{"formula": "HfV₂Ga₄", "sg": "#139", "case": "(112) surface plane", "xc": "r²SCAN", "work function [eV]": 4.46}
{"formula": "karrooite (MgTi2O5)", "sg": "Cmcm", "case": "(011) surface", "xc": "r²SCAN", "surface energy [J/m²]": 1.05}
{"formula": "Cu2O", "sg": "Pn-3m", "case": "(110) surface", "xc": "r2SCAN+U+rVV10", "surface energy [J/m²]": 1.13}
{"formula": "SrTmCuS3", "sg": "Cmcm", "xc": "r²SCAN", "energy of formation [eV per atom]": -1.96}
{"formula": "HgZnGe₂P₄", "sg": "#121", "xc": "HSE", "calculated band gap [eV]": 0.59}
{"formula": "Ga₂SbAs", "sg": "#122", "xc": "r2SCAN+rVV10", "net moment [μB per atom]": 0.00}
{"formula": "SrCeO3", "sg": "Pnma", "xc": "GGA-PBEsol", "volume [Å³ per atom]": 15.6}
{"formula": "Sc3ZrTiN5", "sg": "I4mm", "xc": "GGA-PBEsol", "net moment [μB per atom]": 0.00}
{"formula": "calcite-type ScBO₃", "case": "(101̄7) surface plane", "xc": "r²SCAN", "surface energy [J/m²]": 1.21}
{"formula": "NaCuO2", "sg": "C2/m", "case": "(10-1) surface", "xc": "GGA-PBEsol", "ionization potential [eV]": 5.39}
{"formula": "Ta₂ReFeAl₂", "sg": "#63", "case": "(101) surface plane", "xc": "r²SCAN", "surface energy [J/m²]": 2.46}
{"formula": "TlGa₂₅SbAs₂₅", "sg": "#146", "xc": "r2SCANh", "energy of formation [eV per atom]": -0.45}
{"formula": "Fe₇Ni₈Si₈", "sg": "#216", "xc": "r²SCAN", "bulk modulus [GPa]": 156}
{"formula": "Sr₂Bi₂O₂Se₃", "sg": "#12", "xc": "r²SCAN", "shear modulus [GPa]": 22, "Young's modulus [GPa]": 55}
{"formula": "NbGe2", "sg": "Cmcm", "xc": "r²SCAN", "density [g/cm³]": 7.86, "cohesive energy [eV/atom]": 4.90, "states at Fermi level [per eV per atom]": 0.507, "experiment": "NbGe2 (CrSi2 type, P6222): density = 8.295 g/cm³ (X-ray density)"}
{"formula": "LiBaAl₃N₄", "sg": "#2", "case": "(100) surface plane", "xc": "r2SCAN+rVV10", "ionization potential [eV]": 2.33}
{"formula": "enargite-type Cu₃PSe₄", "xc": "r²SCAN", "energy of formation [eV per atom]": -0.21}
{"formula": "Zr2NiSi4Te2", "sg": "I4/mmm", "xc": "r²SCAN", "net moment [μB per atom]": 0.00}
{"formula": "Sb3(AsN2)(N3)8", "sg": "P-1", "xc": "r2SCAN+rVV10", "net moment [μB per atom]": 0.00}
{"formula": "HoGa₂", "sg": "#74", "xc": "HSE", "remark": "4f moments left out", "net moment [μB per atom]": 0.00}
{"formula": "RbNaHo₂O₄", "sg": "#187", "xc": "r²SCAN", "static permittivity that screens a point charge": 13.7}
{"formula": "Ca3Au2C16", "sg": "P6/mmm", "xc": "r²SCAN", "remark": "with most of the surface rearranged", "mean surface energy of the equilibrium shape [J/m²]": 0.76, "share of the equilibrium shape on its main form of face [%]": 62, "flatness of the equilibrium shape": 4.26, "elongation of the equilibrium shape": 1, "formation energy of a 5 nm particle [eV per atom]": -0.036}
{"formula": "La₃Nb₄C₇", "sg": "#71", "xc": "r²SCAN", "net moment [μB per atom]": 0.00}
{"formula": "RbAgTe", "sg": "#51", "xc": "r²SCAN", "density [g/cm³]": 4.71, "energy above competing phases [meV/atom]": 54, "cohesive energy [eV/atom]": 2.68}
{"formula": "Na₄BeGaGe₄O₁₂(OH)", "sg": "#1", "xc": "r²SCAN", "hole self-trapping energy [eV]": 1.45, "depth of the self-trapped hole's level [eV]": 2.91}
{"formula": "ZnSn2Se5", "sg": "P-1", "xc": "r2SCAN+rVV10", "energy of formation [eV per atom]": -0.48}
{"formula": "Sc2AlSi2", "sg": "P4/mbm", "case": "(210) surface", "xc": "r²SCAN", "surface energy [J/m²]": 1.43}
{"formula": "ScZrC", "sg": "#146", "xc": "r²SCAN", "density [g/cm³]": 4.72, "energy above competing phases [meV/atom]": 21, "cohesive energy [eV/atom]": 6.45, "states at Fermi level [per eV per atom]": 0.42}
{"formula": "ZrO₂", "sg": "#164", "xc": "r2SCAN+rVV10", "shear modulus [GPa]": 41, "Young's modulus [GPa]": 104, "experiment": "ZrO2 (baddeleyite, P21/c): shear modulus = 97 GPa; ZrO2 (phase not stated): Young's modulus = 210 GPa (ceramic, sintered)"}
{"formula": "Sc₂GeO₅", "sg": "#2", "case": "(100) surface plane", "xc": "r²SCAN", "surface energy [J/m²]": 1.12}
{"formula": "LaYGe₂O₇", "sg": "#74", "xc": "r²SCAN", "shear modulus [GPa]": 106, "Young's modulus [GPa]": 271}
{"formula": "LiBaPd", "sg": "#62", "case": "(101) surface plane", "xc": "r²SCAN", "work function [eV]": 2.11}